Simulation summary

Compound  Symmetry  System  Theory  Remark  Result
pyrochlore-type indium pyrosilicate  -  As_O defect (4-fold site), 1 of 28 replaced  LDA  doubtful  theoretical energy of the lowest unoccupied state relative to the highest occupied state 0.088 eV
GaAl5As3Sb3  Pm, monoclinic  neutral V_As defect (site 2 of 3), periodic cell with 24 atoms  PBEsol  doubtful: the moment doesn't fit the electron count, so bands are partly filled on this k-mesh  theoretical energy of the lowest unoccupied state relative to the highest occupied state 0.000 eV
Ba3SiO5  I4/mcm  Ir substituting for Si, 1 in 4  r2SCAN+D3(BJ)-ATM  -  theoretical energy of the lowest unoccupied state relative to the highest occupied state 0.670 eV
Rb2CoI4  P21/m  neutral Co interstitial, 28-atom cell  CAM-B3LYP  -  theoretical energy of the lowest unoccupied state relative to the highest occupied state 3.839 eV; net magnetic moment of the simulation cell (spin only) 13 μ_B; maximum local spin moment 2.583 μ_B
BaAl4S7  Pmn21  As substituting for S (site 3 of 4), 1 in 14  LDA  -  theoretical energy of the lowest unoccupied state relative to the highest occupied state 0.255 eV
Pb3Sn3SSe5  P3m1  neutral Sn vacancy (site 1 of 3), 36-atom cell  PBEsol  -  theoretical energy of the lowest unoccupied state relative to the highest occupied state 0.000 eV
zirconium tungstate (ZrW2O8)  -  As_O defect (1-fold site) in a sheet, 1 of 24 replaced  HSE12s  -  theoretical energy of the lowest unoccupied state relative to the highest occupied state 1.266 eV; net magnetic moment of the simulation cell (spin only) 1 μ_B; maximum local spin moment 0.406 μ_B
In7AlP7As  Pm, monoclinic  neutral V_P defect (site 2 of 7), periodic cell with 32 atoms  HSE06  -  theoretical energy of the lowest unoccupied state relative to the highest occupied state 0.000 eV
chalcopyrite copper indium selenide  I-42d, tetragonal  Hf_In defect, 1 of 8 replaced  TM  -  theoretical energy of the lowest unoccupied state relative to the highest occupied state 0.000 eV
rhombohedral Sb2Te3  R-3m  -  optB86b-vdW  -  theoretical energy of the lowest unoccupied state relative to the highest occupied state 0.126 eV
MoNi3  Pm-3n  -  HSE06  -  theoretical energy of the lowest unoccupied state relative to the highest occupied state 0.056 eV
CsCd4P3  P4/mmm, tetragonal  neutral V_P defect (4-fold site), periodic cell with 32 atoms  HSE06  -  theoretical energy of the lowest unoccupied state relative to the highest occupied state 0.000 eV; maximum local spin moment 0.097 μ_B
Mg6TiO8  Fm-3m  Ga substituting for Mg, 16.7% Ga  ωB97X  -  theoretical energy of the lowest unoccupied state relative to the highest occupied state 6.562 eV; net magnetic moment of the simulation cell (spin only) 1 μ_B; maximum local spin moment 0.858 μ_B
Ti6Al2O  Fm-3m, cubic  neutral V_O defect, periodic cell with 36 atoms  HSE06  -  theoretical energy of the lowest unoccupied state relative to the highest occupied state 0.069 eV
Ge7Si5  Pm, monoclinic  neutral V_Ge defect (site 1 of 7), periodic cell with 24 atoms  r2SCAN  -  theoretical energy of the lowest unoccupied state relative to the highest occupied state 0.000 eV
RuAl2  Fddd  Au substituting for Al, 1 in 16  WC  -  theoretical energy of the lowest unoccupied state relative to the highest occupied state 0.000 eV